{"compound": "dehydroxylated pyrophyllite (Al2Si4O11)", "space_group": "P-1, No. 2", "system": "+1.5% equibiaxial strain in (001)", "method": "HSE06+D3(BJ)", "remark": "without LO-TO splitting", "ω_max(Γ) [1/cm]": 1128}
{"compound": "Al2CO", "space_group": "I-42d", "method": "DFT (r2SCAN)", "remark": "without LO-TO splitting", "ω_max(Γ) [1/cm]": 830}
{"compound": "ScTaAl4", "space_group": "F-43m, No. 216", "method": "DFT (r2SCAN)", "remark": "without LO-TO splitting", "ω_max(Γ) [1/cm]": 535}
{"compound": "Ni4AuIn3", "space_group": "P4/mmm, No. 123", "method": "SevenNet-l3i5 (machine-learned potential)", "remark": "doubtful: it relaxed to a cell whose proportions differ from the given one's by over 8%; without LO-TO splitting", "ω_max(Γ) [1/cm]": 200}